Computed values

At the DFT (PBEsol) level, CGe2Si3 in I-4m2, tetragonal (-3.6% strain along the [110] axis, no transverse cell relaxation) (remark: without LO-TO splitting) shows a highest phonon wavenumber at q = 0 (without LO–TO splitting) of 593 cm-1.